DFT results

DFT-PBEsol run on cubic nickel (space group Fm-3m), suspended 0.73 nm diameter [100]-oriented nanowire, 14 atoms/cell, 300 K, I ∥ wire axis (remark: not checked against measurements; a lower magnetic state may have been missed) finished: G_ball (ΔEF = -0.2 eV) = 6.38 G₀, G_ball (ΔEF = -0.1 eV) = 6.60 G₀, G_ball (ΔEF = +0.1 eV) = 6.68 G₀, G_ball (ΔEF = +0.2 eV) = 5.26 G₀
DFT-PBEsol run on Co (space group P63/mmc), free-standing 1.34 nm diameter [0001] nanowire, 54 atoms per repeat, 300 K, current along the wire (remark: not checked against measurements; a lower magnetic state may have been missed; the k-mesh may miscount a channel) finished: G_ball (ΔEF = -0.2 eV) = 15.8 G₀, G_ball (ΔEF = -0.1 eV) = 19.4 G₀, G_ball (ΔEF = +0.1 eV) = 15.0 G₀, G_ball (ΔEF = +0.2 eV) = 16.6 G₀